First-principles data

HSE06 predicts that LaCu2BiO2Te2 in P4mm has an average volume per atom of 20.0 Å^3/atom. r2SCAN predicts that Al₂InSe₂S₂ in Cm, no. 8 has an average volume per atom of 20.6 Å^3/atom. SevenNet-l3i5 (machine-learned potential) gives TaSi in Immm, no. 71 (remark: doubtful: it relaxed to a cell whose proportions differ from the given one's by over 8%) an average volume per atom of 16.4 Å^3/atom. rVV10 predicts that Zr₂SiAsTe₂ in P4̄m2, no. 115 (ε_biax = +1.5% in the (001) plane) has an average volume per atom of 24.4 Å^3/atom. HSE06 predicts that TiZrTa2Ge2 in I4mm has an average volume per atom of 17.8 Å^3/atom. rev-vdW-DF2 predicts that ordered Sn₀.₂Si₀.₄Ge₀.₄ in Cm, no. 8 (under 1 GPa) has an average volume per atom of 24.3 Å^3/atom. LDA predicts that AgAlSiS₄ in I4̄, no. 82 has an average volume per atom of 19.8 Å^3/atom. r2SCAN predicts that WRuNi2 in I4/mmm has an average volume per atom of 12.5 Å^3/atom. PBEsol predicts that Hg₄S₂SeTe in I4̄, no. 82 has an average volume per atom of 28.3 Å^3/atom. r2SCAN+SOC gives BaCa₂Se₂S in Imm2, no. 44 an average volume per atom of 28.8 Å^3/atom. PBEsol gives TiSi₃C₄ in P4̄m2, no. 115 (under 16 GPa) an average volume per atom of 10.3 Å^3/atom. PET-MAD-S 1.6 (machine-learned potential) gives In₄SiGeS₂Te₄ in Amm2, no. 38 an average volume per atom of 26.8 Å^3/atom.